Computed values

With r2SCAN+rVV10, we obtain for a surface W atom (bonded to 10 W, and to F of the adsorbate; 0.1 Å above the adsorbate-free surface's top heavy atom; one of 4 alike) beside reacted F2 (split into 2 × F (on W)) on pristine W(110) (at a coverage of 0.88/nm²) (remark: other products may be lower) a shortest bond length W-W of 2.68 Å, a longest bond length W-W of 3.20 Å and a bond length W-F (to the adsorbate) of 2.12 Å.